Computed values

Formula	Symmetry	Case	Functional	Remark	Result
Sc<sub>5</sub>In<sub>2</sub>Al	No. 139	-	LDA	-	density of states within about 0.4 eV of the Fermi level 1.209 states/eV per atom
strontium fluorotitanate (SrTiF<sub>6</sub>)	No. 166	(11-20)-oriented surface, 7.2 Å film	HSE06	-	surface energy 0.06 J/m2
In<sub>7</sub>N<sub>2</sub>PAs<sub>4</sub>	No. 44	neutral missing In atom (VIn) (site 5 of 7), 28-atom cell, from the pure elements	PET-OMat-S (machine-learned potential)	-	defect formation energy 3.10 eV
TaIr	I41/amd	(100) surface, 9.7 Å film	r²SCAN	-	work function 4.54 eV
hexagonal zirconium(II) oxide	No. 189	Pt incorporated on the Zr sublattice (PtZr) (3-fold site), 5.56% Pt	r²SCAN+SOC	-	density of states within about 0.4 eV of the Fermi level 0.163 states/eV per atom
Ta8CuN9	R3m	far pair	PBEsol	-	density of states within about 0.4 eV of the Fermi level 0.274 states/eV per atom; interaction energy of the pair (negative for attraction) 0.013 eV
TiCrIr₆	P6̄m2	Ni_Ir (site 2 of 2), 1 in 18	PBEsol	-	density of states within about 0.4 eV of the Fermi level 0.632 states/eV per atom
BaPt<sub>2</sub>Al<sub>2</sub>	No. 129	(100)-oriented surface, 8.9 Å film	r²SCAN	-	mean distance to the nearest neighbour 2.636 Å; distance between the film's outermost nuclei 7.148 Å; shortest distance between two atoms 2.455 Å
NiAs-type titanium monosulphide	-	F incorporated on the S sublattice (FS), 1 in 18	PET-MAD-S 1.6 (machine-learned potential)	-	substitution energy -0.48 eV
La3HfBi5	P63/mcm	Nb substituting for Hf, 1 in 4	r²SCAN+SOC	doubtful	density of states within about 0.4 eV of the Fermi level 0.323 states/eV per atom
RuCuAl<sub>2</sub>	No. 225	(110)-oriented surface, 10.5 Å film	rev-vdW-DF2	doubtful: it includes the strain energy of another functional's geometry	surface energy 1.60 J/m2
K2Ag2ZrTe4	C222	Nb substituting for Zr, 1 in 4	PBEsol	doubtful: the moment doesn't fit the electron count, so bands are partly filled on this k-mesh	net spin moment of the cell 0.500 μB; largest spin moment on one atom 0.302 μB
BaMoF6	R-3m	(11-20) surface, 7.5 Å film	r²SCAN+D3(BJ)-ATM	-	ionization energy 5.63 eV
Ga<sub>5</sub>P<sub>3</sub>As<sub>2</sub>	No. 44	(100)-oriented surface, 7.8 Å film	HSE06	-	ionization energy 5.66 eV
TiCoP	Pnma	(001) surface, 10.2 Å film	r²SCAN+rVV10	-	surface energy 3.12 J/m2
CoNi<sub>2</sub>Cu	No. 139	(100)-oriented surface, 5.2 Å film	mTASK	-	work function 4.27 eV